Calculated properties

crystal	method	remark	interfacial work of separation [J/m^2]
I41/amd Sn(100) on P-3m1 Ba5Ta4O15(0001)	r2SCAN+rVV10	this method failed a lab check: work of separation	0.405